| Compound | Symmetry | Method | Calculated energy gap [eV] |
|---|---|---|---|
| tetragonal Ag2HfBr5I | I4mm | hybrid DFT (HSE06) | 2.87 |
| tetragonal Li8Zn | I4/mmm | AM05 | 0.00 |